DFT results

## InCrGaF6 [C2], neutral indium self-interstitial (In_i), 27-atom cell, from the pure elements
DFT-PBEsol results
defect formation energy: 0.80 eV

## Sc4RhPd3(110) slab [P4/mmm], 11.3 Å film
mBEEF results
remark: doubtful
density of states within about 0.2 eV of the Fermi level: 0.611 states/eV per atom

## Zn7S4Se3 [Cm], substitutional aluminum on the zinc site (AlZn) (site 4 of 7), 1 in 14
DFT-PBEsol results
remark: doubtful: the cell, or its vacuum, may be too small for this result
substitution energy: 1.09 eV

## Ni3Cu3Sn2 [Pmmm], substitutional cobalt on the copper site (CoCu) (next to 2 Cu, 6 Ni and 4 Sn), 1 in 12
SOGGA results
density of states within about 0.4 eV of the Fermi level: 0.578 states/eV per atom
spin polarisation near the Fermi level: -3.58 %

## Rb2TiCl4Br2 [I4/mmm], (100) surface, 10.7 Å film
hybrid DFT (HSE06) results
electron affinity: 4.35 eV

## Y4ScS4 [I4/m], (101) surface, 9.1 Å film
HISS results
calculated band gap: 0.00 eV

## SrMgPt2Zn(100) slab [I-4m2], 8.3 Å film
DFT-PBEsol results
calculated band gap: 0.00 eV

## Sc3Hf2ZrN6 [C2/m], neutral N vacancy (site 2 of 2), 36-atom cell
DFT (r2SCAN) results
density of states within about 0.4 eV of the Fermi level: 0.229 states/eV per atom

## cubic STO [Pm-3m], substitutional zinc on the titanium site (ZnTi), 1 in 8
r²SCAN+rVV10 results
substitution energy: 9.21 eV

## TaWIr6 [P4/mmm], neutral iridium-on-tantalum antisite defect (IrTa), 32-atom cell, from the pure elements
hybrid DFT (HSE06) results
remark: doubtful: it includes the strain energy of another functional's geometry
defect formation energy: 3.81 eV

## KAg2AlF6 [R-3], substitutional lead on the aluminum site (PbAl), 1 in 4
DFT (LDA) results
net spin moment of the cell: 1 μB
largest spin moment on one atom: 0.152 μB

## Tb4PtGa12 [Im-3m]
BEEF-vdW results
density of states within about 0.4 eV of the Fermi level: 1.306 states/eV per atom
spin polarisation near the Fermi level: -75.43 %
largest spin moment on one atom: 5.648 μB

## AuAgIn, (001) film, about 9 Å thick, with Sn for the outermost Au
DFT (r2SCAN) results
remark: doubtful
density of states within about 0.2 eV of the Fermi level: 0.309 states/eV per atom

## ordered Ga0.8Al0.2P0.2Sb0.8 [R3m], substitutional zinc on the gallium site (ZnGa) (site 3 of 4), 1 in 12
r²SCAN+SOC results
remark: doubtful: it includes the strain energy of another functional's geometry
substitution energy: 0.43 eV

## MgPt5Al2 [I4/mmm]
DFT-PBEsol results
energy of formation: -0.86 eV per atom

## BiInSe3(100) slab [Pnma], 9.8 Å film
DFT-PBEsol results
electron affinity: 5.14 eV

## HfSn2Se6 [P-31m], isolated sheet, 2 layers
rev-vdW-DF2 results
electron affinity: 5.94 eV

## Sc4HfN4(10-11) slab [R-3m], 11.0 Å film
MACE-MPA-0 (machine-learned potential) results
surface energy: 2.06 J/m²

## ZnInSn [F-43m], substitutional gallium on the zinc site (GaZn), 1 in 8
DFT (r2SCAN) results
density of states within about 0.4 eV of the Fermi level: 0.430 states/eV per atom

## Ca2MgPt4Ge3 [C222], Au substituting for Pt (site 2 of 3), 1 in 12
DFT-PBEsol results
remark: doubtful: the cells may differ in a second way, such as a distortion that only some of them made, so their differences needn't come from the stated change
density of states within about 0.4 eV of the Fermi level: 0.506 states/eV per atom

## Ti4SnBiN2 [P-6m2], substitutional iron on the bismuth site (FeBi), 1 in 4
DFT-PBEsol results
remark: doubtful
substitution energy: 0.23 eV

## Rh5NiAl6 [Immm]
hybrid DFT (HSE06) results
density of states within about 0.4 eV of the Fermi level: 0.292 states/eV per atom

## FeCoPt2(010) slab [Cm], 8.0 Å film
DFT (r2SCAN) results
calculated band gap: 0.00 eV

## AlB2-type scandium diboride(10-11) slab, 8.5 Å film
hybrid DFT (HSE06) results
remark: doubtful: it includes the strain energy of another functional's geometry
surface energy: 2.53 J/m²

## Zn4SSeTe2 [I-4], neutral S-on-Se antisite, 32-atom cell, from the pure elements
DFT-PBEsol results
defect formation energy: -0.19 eV

## Hf3PtS8 [P2/m], isolated sheet, 2 layers
optB88-vdW results
electron affinity: 5.38 eV

## ordered LiInS0.5Te1.5 [C2], substitutional silicon on the indium site (SiIn), 1 in 8
DFT-PBEsol results
calculated widest gap near the Fermi level: 1.150 eV
calculated gap between filled and empty levels: 0.000 eV

## ordered Mg0.75Hg0.25S [Cmmm], neutral sulfur-on-mercury antisite defect (SHg), 32-atom cell, from the pure elements
DFT (r2SCAN) results
defect formation energy: 1.90 eV

## tetradymite-type Sb2SeTe2 [R-3m], Al substituting for Sb, 1 in 14
r²SCAN+rVV10 results
lattice constant a: 4.185 Å
lattice constant c: 30.50 Å
mean distance from the doped site to its 6 nearest neighbours: 2.733 Å
change in volume per atom: -1.116 %

## La3GeS2(100) slab [Immm], 8.5 Å film
MS0 results
remark: doubtful: it includes the strain energy of another functional's geometry
surface energy: 1.10 J/m²

## Mn3Al3Si2Ge [Fmm2]
DFT (r2SCAN) results
density: 5.683 g/cm³
mean distance to the nearest neighbour: 2.448 Å
lattice constant a: 4.288 Å
lattice constant b: 12.86 Å
lattice constant c: 7.938 Å
mean distance from Si to its 14 nearest neighbours: 2.681 Å

## SrZnO2 (strontium zinc oxide) [Pnma], (010) face, 6.6 Å film
DFT (r2SCAN) results
electron affinity: 2.93 eV